Simulation summary

compound	space group	case	theory	γ_surf [J/m2]
CsCl-type ruthenium aluminide	-	(100)-oriented surface	r²SCAN	2.80
orthorhombic NiCoB	Fmmm, #69	(311)-oriented surface	r²SCAN	2.52